DFT results

CdZnCu2Pt4Sc8 (P2/m, No. 10) ((001) in-plane biaxial strain of -1.6%) was studied in HISS, where its calculated band gap Eg equals 0.0 eV.

Within HSE, NbZnAgO4 (I-4, No. 82) ((001) in-plane biaxial strain of -1.5%) is found to have a calculated band gap Eg of 3.7 eV.

Within HSE, InCdPt (P4/nmm, No. 129) is found to have a calculated band gap Eg of 0.0 eV.

C6H8N10O10 (P-1, No. 2) ((010) in-plane biaxial strain of +1.6%) was studied in PBEsol+D3(BJ), where its calculated band gap Eg equals 2.5 eV.

Within HSE06+D3, dichlorodifluoromethane (Fdd2, No. 43) (under an applied pressure of 2 GPa) is found to have a calculated band gap Eg of 7.5 eV.

Ga5Al3Se7S (P3m1) (at 1.5 GPa) was studied in HSE06+D3, where its calculated band gap Eg equals 1.6 eV.

ordered Hf0.5Ti0.5Se2 (C2, No. 5) was studied in r2SCAN+D3(BJ), where its calculated band gap Eg equals 0.2 eV.

Within LDA+U, C12H24MnN6O2S4 (P21/c, No. 14) (under an applied pressure of 4 GPa) is found to have a calculated band gap Eg of 3.0 eV.

AuAg2K3As2 (C2/m, No. 12) ((001) in-plane biaxial strain of +2.4%, no out-of-plane cell relaxation) was studied in HSE, where its calculated band gap Eg equals 1.7 eV.

Cd2Cu2Ba2Te5 (P-1, No. 2) was studied in HISS, where its calculated band gap Eg equals 1.8 eV.

Within GGA-PBEsol, Fe2Rb6O5 (Cm, No. 8) is found to have a calculated band gap Eg of 1.3 eV.

FeRh4 (R-3m, No. 166) was studied in HSEsol, where its calculated band gap Eg equals 0.0 eV.

NbTi2SiGe5 (C2, No. 5) (under an applied pressure of 4 GPa) was studied in HSE, where its calculated band gap Eg equals 0.0 eV.

ordered Hf0.125Ti0.875O2 (P1, No. 1) ([001] axis strained uniaxially by -2%) was studied in GW (G₀W₀@r2SCAN), where its calculated band gap Eg equals 3.8 eV.

chalcopyrite zinc tin phosphide was studied in LAK, where its calculated band gap Eg equals 1.8 eV. Measurements on it find a band gap of 1.45 eV (chalcopyrite).

Al3In4Sb7 (R3m, No. 160) (R3m configuration, 43% heteroatomic pairs) was studied in HSE, where its calculated band gap Eg equals 1.0 eV.